Simulation summary

Calculations on near-interfacial V_O in an amorphous Al$_{2}$O$_{3}$/In$_{3}$GaZn$_{2}$O$_{8}$ bilayer, both layers amorphous (1.3 Å into the amorphous Al2O3 from interface 1, total charge +1, reaction: H in the O vacancy → the vacancy + H on a nearby anion) with r²SCAN + harmonic transition-state theory (remark: one path at one site in one model; an end point may not be fully relaxed; only H's modes are counted; no tunnelling; not checked against measurements) yield a H/D KIE for the reverse step at 125 °C of 4.6 and a H/D KIE for the reverse step at 400 °C of 2.6.